Computed values

compound & symmetry & functional & lowest optical phonon frequency at Γ (imaginary shown as negative) [cm^-1] \\
\hline
Ca$_{6}$IrO & P$\bar{3}$1m, #162 & HSE06 hybrid DFT & 61.57 \\
In4Al3N2Sb5 & R3m & PET-OMat-S (machine-learned potential) & -153.4 \\